Si at the Cu(111)/Ta2N(0001) coincidence interface (trigonal Ta2N, Ta-terminated), one solute atom per 0.72 nm², matched at 13:9 surface cells, rotated by 13.9°, Ta2N strained by -1.2% and -1.2% / RPBE (remark: not checked against measurements; an idealized interface, with no sites tried inside the Ta2N) / segregation energy from a substitutional site in bulk Cu (negative if bound) (most stable site): -0.50 eV
Si(001)–SiO2 interface model 3, O atom (bonded to 2 Si at 1.61 to 1.68 Å with an angle of 134°; 3.3 Å from the defect's centre; 0.8 Å into the amorphous SiO2 from the interface) at a Si dangling bond (backed by three Si) (charge -1; 0.6 Å into the Si from the interface) in a stack / PBEsol ΔSCF on HSE06 geometries (remark: atoms' shifts narrowly missed their lab check; one small model of the interface) / core-level O 1s binding-energy shift (relative to the same atom without the defect): -0.49 eV / initial-state part of the O 1s shift (relative to the same atom without the defect): -0.49 eV / final-state (screening) part of the O 1s shift (relative to the same atom without the defect): 0.00 eV
triclinic ZrHfO4 (P-1), Gd_Zr defect, an ordered alloy / r2SCAN with HSE06 band edges + a polaron self-interaction correction (remark: a charge may not be stable; such peaks were too low in GaN; this method missed its lab check on levels) / emission peak if radiative (electron capture at charge 0): 3.56 eV
hexagonal SnRhHf (P-62m), r2SCAN structure / r2SCAN + Boltzmann transport with a constant mean free path (remark: not checked against measurements) / transverse orbital magnetoresistance Δρ/ρ (averaged over three axes, with field times mean free path at 100 T nm): 1.4 % / transverse orbital magnetoresistance Δρ/ρ (averaged over three axes, with field times mean free path at 1000 T nm): 65 % / longitudinal orbital magnetoresistance Δρ/ρ (averaged over three axes, with field times mean free path at 100 T nm): 0.91 % / longitudinal orbital magnetoresistance Δρ/ρ (averaged over three axes, with field times mean free path at 1000 T nm): 36 %